Computed values

a collision-limit estimate on ωB97M(2)//PBE0-D3(BJ) gives the gas-phase reaction MnCp(CO)2(OH2) → MnCp(CO)(OH2) + CO (remark: not checked against measurements; far from the other functionals; a ground state's spin is unsure) a log10 of an upper bound on the high-pressure rate constant in s⁻¹ (200 °C) of -15.7, a log10 of an upper bound on the high-pressure rate constant in s⁻¹ (300 °C) of -9.2 and a log10 of an upper bound on the high-pressure rate constant in s⁻¹ (400 °C) of -4.7. HSE06 on r²SCAN geometries predicts that a Ga atom (bonded to 4 O and 1 H; to 5 O without the defect; 1.86 Å from the defect) at interstitial H (charge -1; as H on metal; nearest metals Zn at 1.7 Å, Ga at 1.9 Å, Zn at 2.6 Å, Ga at 2.9 Å and In at 3.0 Å) in non-crystalline In–Ga–Zn oxide with [In]:[Ga]:[Zn] = 1:2:1 (remark: such values missed their lab check; a learned potential made the glass; usually not the lowest form at this charge; includes a lasting rearrangement of the glass) has a quadrupole coupling C_Q of ⁷¹Ga of 20.4 MHz.